| Compound | System | Functional | Remark | Result |
|---|---|---|---|---|
| O dangling bond (backed by one Si) near the interface of SiO2 on Si0.75Ge0.25(110) strained to Si | 5.8 Å into the amorphous SiO2 from interface 1, Fermi level at the VBM of Si0.75Ge0.25, against H2 molecules | HISS | one site in one model; not checked against measurements | formation energy of the defect in charge state 0 relative to the same site passivated by hydrogen 3.24 eV; formation energy of the defect in charge state -1 relative to the same site passivated by hydrogen 2.79 eV |
| threefold-coordinated Si with back bonds to one Ge, one O and one Si near the interface of HfO2/SiO2 on Si-strained Si0.5Ge0.5(001) | 0.6 Å into the Si0.5Ge0.5 from interface 1, the upper (001) face of Si0.5Ge0.5 against SiO2, Fermi level at the VBM of Si0.5Ge0.5, against H2 molecules | HSE06 | one site in one model; not checked against measurements | formation energy of the defect in charge state +1 relative to the same site passivated by hydrogen 1.26 eV; formation energy of the defect in charge state 0 relative to the same site passivated by hydrogen 1.25 eV; formation energy of the defect in charge state -1 relative to the same site passivated by hydrogen 2.08 eV |
| SiO2 on Si(001) under 1.5% biaxial tension | Si dangling bond (backed by three Si, a centre of the Pb family) near the interface, 0.9 Å into the Si from interface 1, Fermi level at the VBM of Si, against H2 molecules | HISS | one site in one model; not checked against measurements | formation energy of the defect in charge state +1 relative to the same site passivated by hydrogen 1.27 eV; formation energy of the defect in charge state 0 relative to the same site passivated by hydrogen 1.25 eV; formation energy of the defect in charge state -1 relative to the same site passivated by hydrogen 2.38 eV |
| a C dangling bond (backed by three Si) near the interface of SiO2 on the polar faces of 4H-SiC | 1.0 Å into the 4H-SiC from interface 2, the C face, (000-1), of 4H-SiC against SiO2, Fermi level at the VBM of 4H-SiC, against H2 molecules | r2SCAN | one site in one model; not checked against measurements | formation energy of the defect in charge state 0 relative to the same site passivated by hydrogen 2.08 eV; formation energy of the defect in charge state -1 relative to the same site passivated by hydrogen 3.45 eV |